First-principles data

EuSn3 (Pm-3m), (100) surface, ending in 2 Sn over EuSn / r2SCAN / work function: 4.47 eV